DFT results

We ran DFT (PBEsol) on tungsten molybdenum carbide (W2MoC3) [#187] and found that its formation energy per atom is -0.2 eV atom⁻¹.